DFT results

Within HISS, Rb3K2CuAsP [No. 160] is found to have a calculated bandgap of 1.77 eV.

AgAuIn4 [No. 97] was studied in PET-OMat-S (machine-learned potential), where its polycrystalline shear modulus in the Voigt-Reuss-Hill approximation equals 8.43 GPa, its E_VRH equals 24.04 GPa, its energy relative to the composition-weighted average of AgIn2 and AuIn2 in their I4/mcm forms equals -2.703 meV atom⁻¹, its isotropic Poisson ratio (VRH) equals 0.426, its polycrystalline longitudinal sound velocity equals 2.691 km/s and its transverse wave speed c_T in a polycrystalline solid equals 0.966 km/s.

ordered MgHf0.5Ti0.5PN [No. 2] was studied in PBEsol, where its volume per atom equals 14.6 Å^3/atom.

Within r²SCAN, a Bi-on-Ta substitution (Bi_Ta) (site 1 of 4) in Ta5Nb2MoC8 [No. 12] (sublattice concentration 1/10) is found to have a substitution energy E_sub of 7.94 eV.

HfMoN2 [No. 187] was studied in PET-OMAD-S (machine-learned potential), where its volume per atom equals 10.7 Å^3/atom.

The (100) surface of Rb2CaCl2I2 [I4/mmm] (5.3 Å film) was studied in HSE06, where its calculated bandgap equals 4.96 eV.

Within r²SCAN+rVV10, a Nb-on-Hf substitution (Nb_Hf) in MnHfF6 [No. 225] (sublattice concentration 1/4) (remark: doubtful: the run may have ended in a false, metastable or unconverged electronic or spin state) is found to have a calculated largest gap near E_F of 1.974 eV and a calculated energy gap between occupied and unoccupied states of 0.000 eV.

Within MACE-MPA-0 (machine-learned potential), a neutral O interstitial in MgCd2Zn3Se6 [Cm] (36-atom cell, from the pure elements) is found to have an E_f of -0.32 eV.

Within r²SCAN, Li substituting for Zn in La3Zn2Ga [P4/mmm] (1 in 8) is found to have a cell parameter a of 3.746 Å, a c lattice constant of 11.44 Å, an average bond length at the dopant site (8 nearest neighbors) of 3.359 Å and a change in average atomic volume of 0.742 %.

A S-on-O substitution (S_O) (site 1 of 2) in YGe2TaO8 [No. 119] (doped with 12.5% sulfur) was studied in PBEsol, where its median photon energy of the optical transitions equals 7.024 eV.

The (10-10) surface of Mn3Cu4Ge2 [No. 189] (6.0 Å slab) was studied in r²SCAN+rVV10 (remark: doubtful: it includes the strain energy of another functional's geometry), where its surface energy per unit area equals 1.53 J m-2.

The (11-20) surface of Fe2Co3Pd3 [No. 156] (4.0 Å slab) was studied in r²SCAN, where its net magnetic moment μ equals 1.65 Bohr magnetons per atom.

Within r²SCAN, the (010) surface of Sc3TaNb2C6 [No. 12] (9.5 Å slab) is found to have a mean nearest-neighbor separation of 2.124 Å, a slab thickness between the outermost nuclei of 7.944 Å and a shortest interatomic contact of 2.040 Å.

Within PBEsol, a vanadium-on-Ca substitution in calcium orthostannate [No. 55] (sublattice concentration 1/8) is found to have a substitution energy E_sub of 3.70 eV.

Within r²SCAN, an Ir-on-Pt substitution (Ir_Pt) (site 1 of 3) in Fe2Co3Pt5 [No. 123] (doped with 5% iridium) is found to have a density of electronic states g(E) within roughly 0.4 eV on either side of the Fermi level of 0.724 states/eV per atom, a spin polarization near the Fermi level of -55.85 %, a net spin magnetisation per cell of 57.4 μ_B and a largest local magnetic moment (spin contribution) of 3.192 μ_B.

Nb4VRu [No. 123] was studied in r²SCAN+SOC, where its density of electronic states g(E) within roughly 0.2 eV on either side of the Fermi level equals 0.881 states/eV per atom.

Fe6Co2Pt [No. 71] was studied in PET-OMat-S (machine-learned potential), where its volume per atom equals 12.2 Å^3/atom.

The (11-20) surface of LiBaP [P63/mmc] (11.2 Å film) was studied in vdW-DF3-opt2 (remark: doubtful: it includes the strain energy of another functional's geometry), where its surface energy per unit area equals 0.89 J m-2.

Within optB88-vdW, a neutral vanadium vacancy (Vac_V) in ordered Hf0.5Zr0.5V2 [No. 216] (24-atom supercell, referenced to the pure elements) (remark: doubtful: it includes the strain energy of another functional's geometry) is found to have an E_f of 1.96 eV.

SnPbSb2O4Cl2 [Amm2] was studied in MACE-MPA-0 (machine-learned potential), where its polycrystalline shear modulus in the Voigt-Reuss-Hill approximation equals 19.22 GPa, its E_VRH equals 49.98 GPa, its ω_max(Γ) of the simulation cell equals 550.5 1/cm, its isotropic Poisson ratio (VRH) equals 0.300, its polycrystalline longitudinal sound velocity equals 3.356 km/s and its transverse wave speed c_T in a polycrystalline solid equals 1.793 km/s.

A (001) film of La3Pt2Cu4 (about 8 Å thick ({10-11} on the underlying hexagonal axes), with Ag for the outermost Cu) was studied in vdW-DF, where its work function equals 3.15 eV.

V3W5 [No. 229] was studied in AM05 (remark: doubtful: it includes the strain energy of another functional's geometry), where its ΔE_f equals -0.08 eV atom⁻¹.

Nb3CoBi [No. 11] was studied in r²SCAN, where its cell parameter a equals 7.352 Å, its b-axis length equals 3.689 Å, its c lattice constant equals 7.533 Å, its theoretical density equals 9.765 g/cm³, its mean nearest-neighbor separation equals 2.541 Å and its angle β between the conventional lattice vectors a and c equals 114.5 degrees.

Within HSE06, the (010) surface of LiMnF4 [P21/c] (11.6 Å film) is found to have an electron affinity of 5.11 eV.

Within PBEsol, Cl substituting for S (site 3 of 5) in a sheet of Hf3Ti2S10 (1 in 20) (remark: doubtful) is found to have a net spin magnetisation per cell of 0.325 μ_B and a largest local magnetic moment (spin contribution) of 0.075 μ_B.

A neutral Cd-on-Hg antisite (site 3 of 3) in Cd4Hg3Te7 [P1] (28-atom cell) was studied in r²SCAN, where its avg. 1NN radial relaxation around the defect (+ outward, − inward) equals -0.007 Å and its maximum change in position of a host atom equals 0.013 Å.

Within r²SCAN, a neutral Ru vacancy (V_Ru) in RuNiGe4 [No. 69] (24-atom supercell, referenced to the pure elements) is found to have an E_f of 1.62 eV.

Neutral interstitial F (F_i) in Ga6P3As2Sb [No. 6] (24-atom supercell, referenced to the pure elements) was studied in PBEsol+D3 (remark: doubtful: it includes the strain energy of another functional's geometry), where its E_f equals -1.93 eV.

DyAu2In [No. 225] was studied in HSE06, where its density of electronic states g(E) within roughly 0.2 eV on either side of the Fermi level equals 1.802 states/eV per atom, its spin polarization near the Fermi level equals -83.65 % and its largest local magnetic moment (spin contribution) equals 5.023 μ_B.

Within r²SCAN+D3(BJ), a free-standing 2D crystal of RaGa2Br6 [No. 146] (4-layer) is found to have a mean nearest-neighbor separation of 2.499 Å, a thickness between the outermost atoms of 26.54 Å and an average interlayer distance d of 7.433 Å.

The (100) surface of Tl2MnSiSe4 [No. 121] (7.9 Å slab) was studied in HISS (remark: not the ground state), where its net magnetic moment μ equals 0.62 Bohr magnetons per atom.

SrAlSi2 [No. 164] was studied in M11-L, where its density of electronic states g(E) within roughly 0.4 eV on either side of the Fermi level equals 0.156 states/eV per atom.